Simulation summary

transition-state theory on optB88-vdW//r2SCAN+rVV10 run on monoclinic HfO2(-111) hydroxylated to 2.3 OH/nm² at terminal sites and 2.3 OH/nm² at bridging sites, tricarbonyl(trimethylenemethane)ruthenium adsorbed, 1.31 nm² cell (remark: not checked against measurements) finished: E_a(molecular desorption, 250 °C) in the Arrhenius rate law = 0.79 eV, log10 of the first-order rate constant for molecular desorption in s⁻¹ at 150 °C = 8.4, log10 of the first-order rate constant for molecular desorption in s⁻¹ at 250 °C = 10.2, log10 of the first-order rate constant for molecular desorption in s⁻¹ at 350 °C = 11.4, log10 of the first-order rate constant for molecular desorption in s⁻¹ at 450 °C = 12.2
transition-state theory on HSE06-D3(BJ)//r2SCAN+rVV10 run on model SiOCH: methylated a-SiO2, 2.8 Si-CH3 nm⁻², 1.4 OH nm⁻², reaction OH* + Si(OH)(OtBu)3 → C12H27O4Si* + H2O (Si(OH)(OtBu)3 = tris(tert-butoxy)(hydroxy)silane) at a full inhibitor layer of (dimethylamino)trimethylsilane (bound by SiMe3(NMe2) + H* → SiC3H9* + C2H7N; 0.7 per nm²), 1.45 nm² cell, gas at 10 Pa (remark: not checked against measurements; one patch of a glass that a learned potential made; the slab may have a lower form; with estimated vibrations) finished: lg(r_net / s⁻¹) per site, competing pathways excluded, T = 150 °C = -13.8, lg(r_net / s⁻¹) per site, competing pathways excluded, T = 250 °C = -11.8, lg(r_net / s⁻¹) per site, competing pathways excluded, T = 350 °C = -10.5
rev-vdW-DF2//r2SCAN+rVV10 run on bare TiN(100) surface, tricarbonyl(trimethylenemethane)ruthenium adsorbed on a full inhibitor layer of 1,3-dimethylimidazol-2-ylidene (bound by IMe → C5H7N2* + ½ H2; 3.4 per nm²), 1.78 nm² cell (remark: not checked against measurements; its electronic state is in doubt) finished: energy change on adsorption of the intact molecule (negative if bound) = -0.59 eV
transition-state theory on optB88-vdW//r2SCAN+rVV10 run on clean W(110), H2O adsorbed on a full inhibitor layer of CF3COOH (bound by CF3COOH → C2OF3* + O* + ½ H2; 3.4 per nm²), 1.48 nm² cell, gas at 10 Pa (remark: r2SCAN+rVV10 missed its lab check on layers' densities and losses) finished: log10 θ_mol,eq (fractional, non-reactive) at 250 °C = -4.5